Within PET-OMAD-S (machine-learned potential), SrCaRhGa [R3m, No. 160] is found to have a C44 of 14.30 GPa, a Poisson's ratio (Voigt–Reuss–Hill average) of 0.312, a longitudinal acoustic velocity (polycrystalline average) of 3.695 km/s, a transverse elastic wave velocity in the polycrystal of 1.930 km/s and an elastic-constant Debye temperature TD of 207.0 K.
Within PET-OMat-S (machine-learned potential), Ti4AuN3 [P63/mmc] is found to have a C44 of 89.45 GPa and a Poisson's ratio (Voigt–Reuss–Hill average) of 0.285.
Within PET-OMat-S (machine-learned potential), Ca₂AuGa [P4/mmm, No. 123] is found to have a C44 of 30.86 GPa, a Poisson's ratio (Voigt–Reuss–Hill average) of 0.264, a longitudinal acoustic velocity (polycrystalline average) of 3.658 km/s, a transverse elastic wave velocity in the polycrystal of 2.073 km/s and an elastic-constant Debye temperature TD of 236.4 K.
Sr₃Ca₂Al₅Sn [P6̄m2, No. 187] was studied in PET-OMat-S (machine-learned potential), where its C44 equals 13.55 GPa and its Poisson's ratio (Voigt–Reuss–Hill average) equals 0.272.
Within MACE-MPA-0 (machine-learned potential), indium phosphate (InPO₄) [I4̄, No. 82] is found to have a C44 of 12.26 GPa, a Poisson's ratio (Voigt–Reuss–Hill average) of 0.224, a longitudinal acoustic velocity (polycrystalline average) of 3.284 km/s, a transverse elastic wave velocity in the polycrystal of 1.958 km/s and an elastic-constant Debye temperature TD of 243.7 K.
Within SevenNet-0 (machine-learned potential), CoPtCu [P4mm] is found to have a C44 of 71.95 GPa, a Poisson's ratio (Voigt–Reuss–Hill average) of 0.363, a longitudinal acoustic velocity (polycrystalline average) of 4.281 km/s, a transverse elastic wave velocity in the polycrystal of 1.986 km/s and an elastic-constant Debye temperature TD of 283.9 K.
Within MACE-MPA-0 (machine-learned potential), Al₄P₂AsSb [P3m1, No. 156] is found to have a C44 of 32.03 GPa, a Poisson's ratio (Voigt–Reuss–Hill average) of 0.308, a Vickers hardness HV from an empirical formula of 5.190 GPa, a longitudinal acoustic velocity (polycrystalline average) of 6.168 km/s, a transverse elastic wave velocity in the polycrystal of 3.250 km/s and an elastic-constant Debye temperature TD of 378.3 K.
Co₆PdNi [P3m1, No. 156] was studied in SevenNet-0 (machine-learned potential), where its C44 equals 55.57 GPa, its Poisson's ratio (Voigt–Reuss–Hill average) equals 0.355, its longitudinal acoustic velocity (polycrystalline average) equals 5.562 km/s, its transverse elastic wave velocity in the polycrystal equals 2.638 km/s and its elastic-constant Debye temperature TD equals 389.8 K.